Calculated properties

1. RuLaSi$_{2}$ (1 5 0) (Cmcm): r²SCAN surface energy 1.33 J/m2
2. CuHgI3 (C2221): r2SCAN+rVV10 bulk modulus 21 GPa
3. Ti3C2N (Immm): r²SCAN formation energy -1.34 eV/atom
4. ZnRu$_{4}$GeSi$_{3}$ (Cmcm): r²SCAN magnetic moment 0.00 μB/atom
5. ZrSb$_{2}$ (Pnma): r²SCAN density 7.63 g/cm³, energy above competing phases 7 meV/atom, cohesive energy 4.22 eV/atom, states at Fermi level 0.18 per eV per atom
6. 2H-TaS$_{2}$: r2SCAN+rVV10 exfoliation energy 22.5 meV/Å²
7. hexagonal La$_{2}$O$_{3}$ (01-11) (P-3m1): r²SCAN adsorption energy of whole H2 in r2SCAN -0.09 eV
8. CoFe$_{7}$ (1 1 0) (Im-3m): r²SCAN surface energy 2.56 J/m2